First-principles data

At the rev-vdW-DF2 level, the reaction Mo(CH3C(O)CC(CH3)O)(acac)2* → Mo(acac)2* + CH3C(O)CC(CH3)O* on Mo(110) (acac: acetylacetonate) shows a breaking Mo-O bond distance at the TS of 2.87 Å, a TS imaginary mode frequency with a frozen slab (absolute value) of 31 cm^-1, a net Bader charge of the adsorbate at the transition state of -3.89 e and a ZPE(TS) − ZPE(reactant state) of -0.04 eV. At the rev-vdW-DF2 level, the dissociation of adsorbed MoOI4 into adsorbed MoI4 and O on Mo/Si-terminated tetragonal MoSi2(110) shows a breaking Mo-O bond distance at the TS of 3.44 Å, a TS imaginary mode frequency with a frozen slab (absolute value) of 20 cm^-1, a net Bader charge of the adsorbate at the transition state of -2.15 e and a ZPE(TS) − ZPE(reactant state) of -0.02 eV.